amorphous SiO2 with 4.1 OH per nm², reaction O-H* + HfCp2Cl2 → O-Hf(C5H5)Cl2* + CpH (HfCp2Cl2 = dichlorobis(cyclopentadienyl)hafnium) at a full inhibitor layer of acetic acid (bound by AcOH + OH* → C2H3O2* + H2O; 3.4 per nm²), 1.45 nm² cell, gas at 10 Pa; transition-state theory on optB88-vdW//r2SCAN+rVV10 (remark: not checked against measurements; a spectator ligand has slipped on or left its metal; one patch of a glass that a learned potential made; the slab has a lower form; with estimated vibrations); log10(k/s⁻¹) from the adsorbed state at 250 °C -21.0
unsupported (111) nanosheet of 5 cation layers taken from the cubic P-43m polymorph of HfO2, after adsorption of 1 HF per 44 Å² on each of the two surfaces; r2SCAN+rVV10 (remark: not checked against measurements; the film left that phase as it relaxed, and what it became depends on the search; sensitive to the arrangement of H; the k-mesh can miss a band edge); mean IE of the two faces 7.67 eV; EA (average of both surfaces) 2.64 eV; calculated bandgap (counting any surface states) 5.0 eV
amorphous InGaZnO4 containing an F_i defect, mean over 5 sites with 1 Ga + 1 Zn around the defect's anion, Fermi level at the conduction band minimum, against ½F2; HSE (remark: a learned potential made the glass; not checked against measurements); E_f (q = -1) -3.19 eV
Mo [Im-3m], unsupported 1.78-nm-thick nanosheet with (110) faces, made, 8 layers of atoms, upper face decorated with ordered hydrogen adatoms at an areal density of 7.1 nm⁻²; PBEsol on rescaled r2SCAN geometries (remark: not checked against measurements); [E(slab + n H) − E(slab) − (n/2) E(H2)]/n without ZPE -0.89 eV
AlHF* → AlF* + H* on Rh(111); harmonic transition-state theory on r2SCAN+rVV10//rev-vdW-DF2 (remark: the same calculation in rev-vdW-DF2 missed its lab check on barriers; the slab's lower magnetic state isn't used); log10 of the reverse reaction rate per site in s⁻¹ at unit coverages and 300 °C 12.8
beta-Si3N4 [P6_3/m], Si-vacancy pair (Si(N)–V(N)), on N bonded to 3 Si at 1.73 Å on average and N bonded to 3 Si at 1.74 Å on average, magnetization 1 μB per cell at charge +1 and 0 μB per cell at charge 0, not the lowest-energy form at charge 0; r²SCAN (remark: such values missed their lab check); emission FWHM at 0 K for electron capture in charge state +1 0.58 eV
TaN [P-6m2], free-standing 1.76 nm thick (11-20) film, 12 atomic layers, 300 K, current along [1-100]; r²SCAN (remark: not checked against measurements; magnetic here, unlike the bulk, perhaps spuriously); Sharvin conductance per unit width with EF shifted by -0.2 eV 4.16 G₀/nm; Sharvin conductance per unit width with EF shifted by -0.1 eV 3.10 G₀/nm; Sharvin conductance per unit width with EF shifted by +0.1 eV 2.49 G₀/nm; Sharvin conductance per unit width with EF shifted by +0.2 eV 2.38 G₀/nm
lone aluminum adatom at a B step on Al(111) whose edge has antimony in every second site; transition-state theory on r2SCAN+rVV10 (remark: this method missed its lab check on barriers; the added element's arrangement is assumed); terrace hopping rate per path at 25 °C 1.7e+11 s⁻¹
hydroxylated (0001) surface of α-Al2O3 at a bridging OH coverage of 15.3 nm⁻², band of the O-H stretch of weakly hydrogen-bonded OH bonded to two Al (the higher in wavenumber of 2 such; 2 modes per cell) at the reacting site after the step O-H* + MoOCl4 → O-MoOCl3* + HCl, 1.4 nm² per periodic cell; GGA-PBEsol (remark: such values missed their lab check in r2SCAN+rVV10; the product may have lower forms); intensity-weighted band center in the harmonic approximation 3530 cm⁻¹
zinc-blende ZnSe [F-43m], N on Se's site next to interstitial H, charge 0, C3v symmetry, local vibrational mode: the 2nd highest of 4, a bend or wag of H across its bond to N, 2-fold degenerate; r²SCAN; change in harmonic vibrational frequency on ¹⁵N labelling of the ¹⁴N atom of the defect -2.6 cm⁻¹
the reaction Cu(CF3C(O)CC(CF3)O)(vtms)* → Cu(vtms)* + CF3C(O)CC(CF3)O* on Al-terminated θ-CuAl2(001), vtms: vinyltrimethylsilane, SiC5H12; harmonic transition-state theory on optB88-vdW//rev-vdW-DF2 (remark: the same calculation in rev-vdW-DF2 missed its lab check on barriers); base-10 logarithm of the forward reaction rate constant in s⁻¹ at 200 °C 3.4; base-10 logarithm of the forward reaction rate constant in s⁻¹ at 300 °C 5.2; base-10 logarithm of the forward reaction rate constant in s⁻¹ at 400 °C 6.5; log10 of the reverse reaction rate per site in s⁻¹ at unit coverages and 300 °C 1.2
amorphous In-Ga-Zn oxide (In:Ga:Zn = 1:3:6), Zn atom (bonded to 4 O; 3.52 Å from the defect) at interstitial H (charge +1; as a hydroxyl; nearest metals Zn at 2.5 Å, Zn at 2.7 Å, In at 2.7 Å, Zn at 2.7 Å and Ga at 2.8 Å); r²SCAN (remark: not checked against measurements; a learned potential made the glass; includes a lasting rearrangement of the glass; without the cell's charged background, about 0.2 eV higher per unit of positive charge; with the core hole its sign may differ); initial-state contribution to the Zn 1s binding energy shift from the average over Zn atoms in the defect-free film 0.34 eV; initial-state zinc 1s core-electron binding energy minus that of the same atom without the defect 0.08 eV
diamond cubic Si, B-vacancy complex (B(Si)–V(Si)), charge q = -1, electron spin 1, symmetry ≈ C_3v; HSE; total spin-up minus spin-down population of the B atoms -0.01 electrons; total spin-up minus spin-down population of the Si atoms 2.01 electrons
Ge-doped antipolar orthorhombic Pbca ZrO2 with 12.5% of the cation sites occupied by Ge, zero stress, one Zr28Ge4O64 special quasirandom structure (SQS); r2SCAN+rVV10; mean atomic charge of Ge from Bader analysis 2.50 e; mean atomic charge of Zr from Bader analysis 2.69 e; mean atomic charge of O from Bader analysis -1.33 e
Ru(0001) slab with H adatoms in threefold fcc sites at full monolayer coverage, O atom (in CHOS; bonded to C) of reacted COS (turned into CHOS (with H from the slab, on Ru)), θ = 0.99 nm⁻²; r2SCAN ΔSCF on r2SCAN+rVV10 geometries (remark: not checked against measurements; other products may be lower; a charge-transfer final state, so the main line may lie higher); chemical shift of the oxygen 1s binding energy relative to oxygen bonded to carbon in COS vapour, corrected by adding the work function of the adsorbate-free surface -4.11 eV; screening term in ΔEB(O 1s) relative to C-bound O in COS(g), with the adsorbate-free work function φ added to the Fermi-referenced EB -3.45 eV
gas-phase dissociative ionization e⁻ + GaCpCl2 → GaCl2⁺ + Cp + 2 e⁻; PBE0-D3(BJ)//ωB97X-D3(BJ) (remark: not checked against measurements); minimum energy thermochemically required for the reaction at 0 K 10.75 eV